Calculated properties

Formula & Space group & Method & Result \\
\hline
Ti$_{2}$Hf$_{3}$O$_{10}$ & #166 & DFT-r2SCAN & theoretical VBM–CBM gap 2.10 eV \\
CuSrBaAsO & #8 & DFT-HSE06 & crystallographic density D$_{x}$ 5.481 g/cc; average nearest-neighbor distance 2.341 Å; lattice parameter along the a axis 13.68 Å; b-axis lattice constant 8.281 Å; cell parameter along the c axis 9.140 Å; lattice parameter β (conventional cell) 117.4 deg \\